DFT results

Calculations on Pt on Al's site in InAlP2 (space group P-4m2) with DFT (r2SCAN) (remark: this charge state isn't settled) yield a nearest-neighbour Pt–P distance, charge state +1 of 2.31 Å, a displacement of Pt from the lattice site in charge state +1 of 0.21 Å, a nearest-neighbour Pt–P distance, charge state -1 of 2.36 Å and a displacement of Pt from the lattice site in charge state -1 of 0.01 Å.